{"compound": "rhombohedral Al3FeNbSc", "space_group": "R3m", "system": "(11-20) facet", "method": "r2SCAN", "surface formation energy [J/m²]": 1.9}